Calculated properties

hydroxylated m-ZrO₂(1̄11) slab with 4.5 bridge-bonded OH per nm² of surface, C atom (bonded to 2 C and F, and to Zr of the surface) of intact adsorbed hexafluorobutadiene, coverage 0.75 per nm²
functional: r2SCAN+rVV10
length of the shortest carbon–carbon bond: 1.44 angstrom
upper end of the C–C bond-length range: 1.51 angstrom
C–F bond length: 1.46 angstrom
r(C_ads–Zr_surf): 2.42 angstrom
vertical distance above the highest heavy atom of the adsorbate-free surface: 0.8 angstrom

amorphous Al2O3 with 7.2 OH per nm², C atom (in a molecule with no bond to the surface; bonded to 3 C and Pt) of intact adsorbed Pt(MeCp)Me3, coverage 0.90 per nm²
functional: r2SCAN+rVV10
remark: one small patch, and a learned potential made the glass; the surface is metastable, as it has a lower form
length of the shortest carbon–carbon bond: 1.42 angstrom
upper end of the C–C bond-length range: 1.49 angstrom
C–Pt bond length: 2.36 angstrom
vertical distance above the highest heavy atom of the adsorbate-free surface: 1.4 angstrom

bare Cu2O(111), C atom (in C13H17HfO; bonded to 3 C and Hf; one of 2 alike) of reacted Hf(MeCp)2Me(OMe) (split into C13H17HfO (on O) and CH3 (on Cu)), coverage 0.81 per nm²
functional: r2SCAN+rVV10
remark: another termination may be more stable; the surface is metastable, as it has a lower form; includes a rearrangement of the slab; other products may be lower
length of the shortest carbon–carbon bond: 1.41 angstrom
upper end of the C–C bond-length range: 1.49 angstrom
C–Hf bond length: 2.58 angstrom
vertical distance above the highest heavy atom of the adsorbate-free surface: 2.7 angstrom

Si(110), with one H on each top Si atom, C atom (in C5H3F6O2; bonded to 2 C and O) of reacted hexafluoroacetylacetone (enol) (turned into C5H3F6O2 (with H from the slab, on Si)), coverage 0.80 per nm²
functional: r2SCAN+rVV10
remark: other products may be lower
length of the shortest carbon–carbon bond: 1.34 angstrom
upper end of the C–C bond-length range: 1.51 angstrom
C–O bond length: 1.34 angstrom
vertical distance above the highest heavy atom of the adsorbate-free surface: 3.5 angstrom